Computed values

bare Cu(100) substrate, ordered monolayer of the alcohol C18H38O (R-OH → RO* + ½ H2, R = octadecyl)
functional: BEEF-vdW on rev-vdW-DF2 geometries
remark: this kind of calculation missed its lab check
SAM packing density with the lowest energy per adsorbate (3.94 vs 4.51 vs 5.26): 4.51 molecules/nm²

anatase TiO2 with 1 Ga for Ti and 1 V for Ti in 16 formula units, lowest arrangement found, stress-free, space group P1
functional: r²SCAN+rVV10
remark: not checked against measurements
effective coordination number of V: 5.2
largest vanadium shift from the ideal position: 0.20 Å
mean bond distance around Ga: 1.964 Å
length of the shortest bond to any gallium atom: 1.920 Å
effective coordination number of Ga: 5.7
largest gallium shift from the ideal position: 0.05 Å

tetragonal GeO$_{2}$, defect pair of F replacing O and Sb replacing Ge (F$_\text{O}$–Sb$_\text{Ge}$), charge 0, atom: O with 2 Ge at 1.82 to 1.86 Å and 1 Sb at 2.05 Å, 2.1 Å from the defect
functional: r²SCAN
net Bader charge on O in the ground state: -1.32 e
change in O Bader charge relative to the perfect crystal: -0.03 e

second transition state in the aqueous oxidation of the Si-Si bond of SiH(SiH3)F-SiH3 (a cluster model of silicon) by H2O2 with F⁻, 3 further explicit waters, etchant at 1 mol/L, its parts already together, multistep oxidation; at this point: Si-O forms, Si-Si breaks, O-O breaks and 3 H transfers
functional: ωB97M-V/SMD//B3LYP-D4
Wiberg bond order between the central Si and the leaving Si: 0.69
intrinsic atomic orbital partial charge on the central silicon atom: 0.92 e
leaving-silicon IAO charge: 0.29 e

baddeleyite (ZrO$_{2}$), C replacing O (C$_\text{O}$), on the O site with 3 Zr neighbours at a mean 2.09 Å, net spin 1 μB at charge +5 and 0 μB at charge +4, in a metastable form at charge +5
functional: HSE
remark: it has rearranged away from the named sites; one charge is never the lowest (negative U); such energies were too low in their lab check
classical (Franck-Condon) emission energy for radiative electron capture at charge +5: 2.11 eV

low-density amorphous InGaZnO$_{4}$ (5.53 g/cm³), O atom (neighbours Ga at 1.91 Å (which has 5 O), Zn at 1.97 Å (4 O), Zn at 2.13 Å (4 O), In at 2.15 Å (5 O)), defect-free, quenched sample 5, 1 eV broadening, energy scale calibrated to ZnO's measured peak
functional: r²SCAN with half a core hole
remark: not checked against measurements; a learned potential made the glass
maximum cross-section σ$_{max}$ of the 1st of 2 O K-edge absorption peaks: 1.27 Mb
O K-edge absorption cross section at the 2nd of 2 peaks: 1.25 Mb

WC (P$\bar{6}$m2), free-standing [0001] NW (diameter 1.59 nm), 54 atoms per repeat, as W27C27
functional: PBEsol on rescaled r²SCAN geometries
remark: functionals differ widely on its moments
density of states at the Fermi level: 0.688 states/(eV atom)

V_O near the Al$_{2}$O$_{3}$/GaAs(001) interface (As-terminated GaAs), 2.2 Å into the amorphous Al2O3 from interface 1, the upper As-terminated (001) face of GaAs against Al2O3, at a site bonded to 4 Al
functional: HSE
remark: one site in one model
total spin magnetic moment (q = 0): 0.00 μB
d$_{min}$(Al–Al) across the vacancy, q = 0: 2.81 Å

Ge(111), with one H on each top Ge atom, etch step (*Ge)GeH2F + H2O(g) → *GeH + GeH2F(OH)(g) (H2O breaking the last Ge-Ge back bond), 1.25 nm² cell
functional: HSE06-D3(BJ)//r²SCAN+rVV10 with a CCSD(T) cluster correction
remark: not checked against measurements
adsorption energy E$_{ads}$ before reaction (negative = exothermic): -0.27 eV
overall reaction energy (isolated reactants to isolated products): 0.31 eV
energy of the adsorbed products relative to the separated reactants: 0.08 eV
desorption energy E$_{des}$ of the volatile product: 0.23 eV

amorphous In-Ga-Zn oxide (In:Ga:Zn = 1:3:2), Ga atom (bonded to 5 O; 3.14 Å from the defect) at interstitial H (charge -1; as H on metal; nearest metals In at 1.8 Å, In at 2.3 Å, Ga at 2.4 Å, Ga at 2.7 Å and Ga at 3.1 Å)
functional: LAK on r²SCAN geometries
remark: such values missed their lab check; a learned potential made the glass; usually not the lowest form at this charge; includes a lasting rearrangement of the glass
⁷¹Ga QCC (C_Q): -22.3 MHz

reconstructed α-cristobalite SiO$_{2}$(101) with NH$_{2}$, after adsorbing 3.7 HCl per nm², 1.63 nm² cell
functional: RPBE//r²SCAN+rVV10
remark: the surface is metastable, as it has a lower form
shift of the vacuum level from the unmodified surface, relative to the potential deep in the slab: 1.76 eV

In$_{2}$O$_{3}$ (amorphous), In atom (bonded to 6 O; 2.81 Å from the defect) at interstitial H (charge -1; as a hydroxyl; nearest metals In at 2.5 Å, In at 2.6 Å, In at 2.7 Å, In at 2.8 Å and In at 2.9 Å)
functional: r²SCAN
remark: such values missed their lab check, which had only other elements; a learned potential made the glass; it may ionize in a larger cell; metals trap two of the electrons, and in HSE06 such forms are almost never as stable as charge +1; includes a lasting rearrangement of the glass
¹¹⁵In NQCC (C_Q): -154 MHz
EFG asymmetry parameter η: 0.54

SiH$_{3}$CH$_{3}$ coadsorbed with a pre-existing acetylacetonate adlayer (1.9 acac per nm²) on a Ni/Si-terminated NiSi(111) slab, 1.54 nm² cell, acac: acetylacetonate
functional: rev-vdW-DF2
remark: this method missed its lab check on clean surfaces; the clean surface's cell may differ in width
ΔE$_{ads}$ relative to the clean surface (positive = weaker adsorption): -0.03 eV

first intermediate in the aqueous cleavage of the Si-O bond of Si(CH2Cl)(CH3)2-OSiH3 (a cluster model of a silylated oxide or low-k film) by water, 3 further explicit waters, in pure water, associative path; at this point: adduct
functional: B3LYP-D4/C-PCM
Si–O_LG distance (LG: leaving group): 1.814 Å

a-In–Ga–Zn–O with cation ratio In:Ga:Zn = 5:1:3, O atom (bonded to 2 In and 1 Zn; 3.83 Å from the defect) at an O vacancy holding one H (charge +1; as H on metal; the missing O was bonded to 1 In, 1 Ga and 1 Zn; nearest metals Ga at 1.7 Å, Zn at 1.8 Å, In at 2.3 Å, Zn at 3.4 Å and In at 3.5 Å)
functional: LAK on r²SCAN geometries
remark: such values missed their lab check; a learned potential made the glass
¹⁷O NMR quadrupolar coupling parameter C_Q: 4.01 MHz

polar orthorhombic (Pca21) HfO2 with Ba on 6.25% of the cation sites and compensating vacancies on 3.12% of the O sites, (111) film at 0% biaxial strain, one quasi-random Hf30Ba2O62 cell
functional: DFT-LDA
remark: not checked against measurements
a-axis lattice constant: 5.227 Å
b-axis lattice constant: 4.970 Å
c-axis length: 5.051 Å

the reaction SiFI2* → SiFI* + I* on Si-terminated Mo5Si3(110)
functional: harmonic transition-state theory on optB88-vdW//rev-vdW-DF2
remark: the same calculation in rev-vdW-DF2 missed its lab check on barriers; further bonds break past the saddle
decadic logarithm of the forward rate coefficient in s⁻¹ at 200 °C: 11.7
decadic logarithm of the forward rate coefficient in s⁻¹ at 300 °C: 11.9
decadic logarithm of the forward rate coefficient in s⁻¹ at 400 °C: 12.0
log10 of the backward rate constant in site⁻¹ s⁻¹ at 300 °C and unit coverages: 3.4

O/Ag(111) with 13.9 O atoms nm⁻² adsorbed on the originally clean surface, reaction H2O(g) → O(surface) + H2(g), 0.86 nm² cell
functional: r²SCAN+rVV10
remark: this method missed its lab check; a rebuilt layer, which a real surface needn't reach
ΔE$_{r}$ averaged over coverage from 0 to this value: 1.94 eV

amorphous Ga-Zn oxide (Ga:Zn = 1:2), Zn atom (neighbours O at 1.93, 1.94 and 2.00 Å; H at 1.69 Å; nearest metal Ga at 2.90 Å; 1.69 Å from the defect) at interstitial H (charge -1; as H on metal; nearest metals Zn at 1.7 Å, Ga at 1.8 Å, Ga at 2.7 Å, Zn at 2.8 Å and Zn at 3.0 Å)
functional: r²SCAN
remark: not checked against measurements; a learned potential made the glass; usually not the lowest form at this charge; includes a lasting rearrangement of the glass; without the cell's charged background, about 0.2 eV higher per unit of positive charge; with the core hole its sign may differ
Zn 1s BE shift (initial state only) vs. mean Zn BE of the defect-free film: 0.27 eV
initial-state Zn 1s core-level shift (CLS) from the same atom's binding energy in the pristine structure: -0.47 eV

amorphous In-Zn mixed oxide with a molar In-to-Zn ratio of 1:3, Zn atom (bonded to 4 O; 3.68 Å from the defect) at an O vacancy (charge +2; the missing O was bonded to 1 In and 2 Zn; nearest metals Zn at 2.2 Å, In at 2.2 Å, Zn at 2.2 Å, Zn at 2.5 Å and Zn at 2.8 Å)
functional: r²SCAN
remark: not checked against measurements; a learned potential made the glass; without the cell's charged background, about 0.2 eV higher per unit of positive charge; with the core hole its sign may differ
Zn 1s BE shift (initial state only) vs. mean Zn BE of the defect-free film: 0.10 eV
initial-state Zn 1s core-level shift (CLS) from the same atom's binding energy in the pristine structure: -0.13 eV

Al$_{2}$O$_{3}$ (R$\bar{3}$c), decohesion at a (01$\bar{1}$2) layer of silicon atoms substituting for aluminum, corundum-type structure, 2.05 Si per nm² or 1 per 2 primitive cells of the plane, neutral cell, cut between atomic planes 1.35 Å apart, with O outermost on both sides
functional: r²SCAN+rVV10 on r²SCAN geometries
remark: not checked against measurements; may depend on the slab's thickness
change in relaxed ideal work of fracture per Si atom (energy at the new surface minus that in the bulk, negative if embrittling): -2.82 eV
relative change in relaxed cleavage energy compared with the pristine crystal: -21.1 %
Griffith work of fracture after relaxation (both fracture surfaces together): 3.47 J m⁻²

bare cubic TaN(100), distorted, N atom (bonded to 2 C and Zr, and to Ta of the surface; N-C 1.47 to 1.48 Å, N-Zr 2.18 Å, N-surface Ta 2.34 Å) of intact adsorbed Zr(NEtMe)4, coverage 0.65 per nm²
functional: r²SCAN ΔSCF on r²SCAN+rVV10 geometries
remark: not checked against measurements; the thin slab distorts; the surface is metastable, as it has a lower form; the slab is probably too thin, so it may be 0.4 eV off
initial-state part of the N 1s shift (relative to N bonded to 2 C and Zr in gaseous Zr(NEtMe)4, after adding the adsorbate-free surface's work function): 2.05 eV

shorted FeCAP made of (001)-oriented Pca21 ZrO$_{2}$ and (111)-oriented, titanium-terminated TiN electrodes, 8 cation planes thick, rock-salt TiN strained to fit the film, abrupt single-domain model, polarization counted from cubic fluorite, with 1/2 O removed and 1/2 F added for each outermost cation at its top interface
functional: RPBE on r²SCAN+rVV10 geometries
remark: not checked against measurements; a band edge is near the Fermi level in r2SCAN+rVV10, so carriers may spill into the film; electrons in the film probably pin an interface's barrier
Φ$_{Bn}$(P↑) − Φ$_{Bn}$(P↓), averaged over both interfaces: 0.25 eV

SiHCl$_{3}$ on Si-terminated C54 TiSi$_{2}$(111) with 8.8 preadsorbed Br atoms per nm², 1.36 nm² cell
functional: RPBE//rev-vdW-DF2
remark: the same calculation in rev-vdW-DF2 missed its lab check on clean surfaces; the surface itself rearranges; the layer has a lower arrangement that the search missed; the search may have missed a lower arrangement of the layer; may include a further rebuilding of the surface; the layer is metastable
E$_{ads}$ (negative if bound): 0.19 eV

amorphous In-Ga mixed oxide with a molar In-to-Ga ratio of 1:1, O atom (bonded to 1 In and 2 Ga at 1.84 to 2.18 Å) (the higher in coupling of 2 such), defect-free, quenched sample 7
functional: HSE06 on r²SCAN geometries
remark: such values missed their lab check; a learned potential made the glass
¹⁷O NMR quadrupolar coupling parameter C_Q: 4.96 MHz

Si0.5Ge0.5(100)-(2×1), with one H on each dimer atom, after adsorbing 2.4 HCl per nm², reaction HCl(g) → HCl(surface, split or whole), 1.23 nm² cell
functional: r²SCAN+rVV10
remark: this method missed its lab check on metals; a rebuilt layer, which a real surface needn't reach; one random arrangement of the alloy
ΔE$_{r}$ averaged over coverage from 0 to this value: -0.99 eV
ΔE$_{r}$ averaged over the coverage interval starting at 1.6 nm⁻² and ending at this coverage: -1.02 eV

polar orthorhombic Hf$_{0.5}$Zr$_{0.5}$O$_{2}$ (space group Pca2_1) with 6.25% of the cations replaced by Ga and 6.25% by P, stress-free, one quasi-random Hf14Zr14Ga2P2O64 cell, single domain, axis 1 the long one and 3 along the polarization as counted from fluorite
functional: GGA-PBEsol
remark: not checked against measurements; functionals disagree widely
piezoelectric coefficient d$_{33}$: 0.7 pm/V
effective piezoelectric coefficient d33,f of a clamped film along c: -1.80 pm/V

vapor-phase conversion of SiH$_{3}$N(CH$_{3}$)$_{2}$ and TiCl$_{4}$ into SiH$_{2}$ClN(CH$_{3}$)$_{2}$ and TiHCl$_{3}$ by exchange of ligands
functional: ωB97M-V//ωB97X-D3(BJ)
remark: not checked against measurements
molar reaction enthalpy Δ$_{r}$H at T = 298 K: 45.9 kJ/mol
ΔG of reaction at 100 °C and 1 bar: 42.1 kJ/mol
ΔG of reaction at 200 °C and 1 bar: 41.4 kJ/mol
ΔG of reaction at 300 °C and 1 bar: 40.7 kJ/mol
ΔG of reaction at 400 °C and 1 bar: 40.0 kJ/mol

an isolated pair of neutral Tc and Re atoms, lowest electronic state found, relative to the separate atoms
functional: scalar-relativistic MP2
remark: not checked against measurements; lacks spin-orbit coupling, which matters here
potential energy of interaction with the atoms 1.3 Å apart: 44.39 eV
potential energy of interaction with the atoms 1.4 Å apart: 23.04 eV

aqueous cleavage of the Ta-O bond of TaO(OH)$_{2}$-OTaO(OH)$_{2}$ (a cluster model of Ta$_{2}$O$_{5}$) by oxalic acid, 3 further explicit waters, etchant at 1 mol/L, a path on which the metal first binds the new group
functional: ωB97M-V/SMD//B3LYP-D4
remark: this method missed its lab check; includes the metal's uptake of water; the metal may hold too few waters; forms with a further bridge, which can be much lower, were left out
electronic energy of INT3 with respect to the isolated reactants, target bond still intact and a new group other than water coordinated to the metal: -205.2 kJ/mol
ΔE$_{el}$(separated reactants → TS4, Ta–O scission): -168.2 kJ/mol
E$_{el}$(product complex) − E$_{el}$(separated reactants): -187.7 kJ/mol

anatase TiO$_{2}$(001) hydroxylated to 4.7 terminal OH groups/nm², Ti atom (in I3Ti; bonded to 3 I, and to 2 O of the surface) of the adsorbed product of the step O-H* + TiI4 → O-TiI3* + HI, coverage 0.78 per nm²
functional: PBEsol ΔSCF on r²SCAN+rVV10 geometries
remark: not checked against measurements; the real surface's full reconstruction is left out; the product may have lower forms; less sure for a transition metal in a compound
core-level Ti 2p3/2 binding-energy shift (relative to Ti bonded to 4 I in gaseous titanium tetraiodide): -0.82 eV

step in which adsorbed Ru(C2H5)F4 and adsorbed H react to give adsorbed RuF4 and adsorbed C2H6 on Al/Ru-terminated RuAl(110)
functional: rev-vdW-DF2
remark: this method puts whole depositions too far uphill
reaction energy with each species adsorbed separately: -0.21 eV